r²SCAN run on CoNiAl5 (Cm), (010) slab, t_film = 7.0 Å finished: work function φ = 4.32 eV